Calculated properties

rev-vdW-DF2 run on OH adsorbed on the Mo(110) surface precovered with 2.7 × 10^14 N(CH₃)₂/cm², surface cell area 1.12 nm² finished: shortest bond from adsorbate O to surface Mo = 2.15 Å, O-H bond length within the adsorbate = 0.97 Å